First-principles data

r²SCAN+rVV10 run on Ag_4 on hydroxylated m-HfO2(-111) (2.3 terminal and 2.3 bridging OH groups per nm²), most stable 3D or vertical isomer finished: shortest Ag-Ag internuclear distance in the cluster = 2.60 Å, shortest adsorbate–O(surface) distance = 2.28 Å, total Bader charge of the cluster = 0.12 e, total Hirshfeld spin moment of the cluster = 0.0 Bohr magnetons, cluster–support adhesion energy, E_adh (gas-phase cluster fixed in the adsorbed geometry as reference, positive for binding) = 2.63 eV
LDA on r²SCAN+rVV10 geometries run on a free-standing (100) film of 6 cation layers cut from cubic (fluorite, Fm-3m) CeO2, in-plane lattice relaxed, with areas as cut, bare (remark: not checked against measurements) finished: γ_surf (mean of both faces) = 1.74 J/m², energy with respect to the fluorite-type bulk (Fm-3m) = 533.6 meV per cation, size of the vacuum-level shift from one face to the other = 0.00 eV
rev-vdW-DF2 run on Sb_4 supported on β-Si3N4 (10-10) with 4.5 NH2 per nm² and 4.5 NH per nm², lowest-energy geometry found, no chemical reaction with the support (remark: the same calculation in r2SCAN+rVV10 missed its lab check) finished: Eb = [n E_adatom/slab − E_cluster/slab − (n − 1) E_slab]/n = 2.02 eV, detachment energy of one atom to an isolated adatom = 2.94 eV, Eb/n relative to isolated gas-phase atoms (positive = bound) = 2.59 eV, energy to split into supported clusters of 2 and 2 atoms = 2.26 eV
r²SCAN on HSE06 geometries run on corundum (aluminium oxide), Os incorporated on the Al sublattice, charge +3, spin 1, about C1 symmetry, nucleus: O with 1 Os at 1.90 Å and 3 Al at 1.91 to 2.10 Å, 1.9 Å from the atom with the most spin finished: electric quadrupole interaction constant eQV_zz/h of O-17 = -3.57 MHz, atomic spin population (Voronoi partitioning) = 0.189 electrons